ErNbO4 (C2/c) by TASK (remark: 4f levels left out) => computed smallest vertical gap minus fundamental gap at the TASK level 0.21 eV
Cd16CTe16 (C2), spin polarization neglected by r2SCAN+rVV10 => computed energy band gap 0.64 eV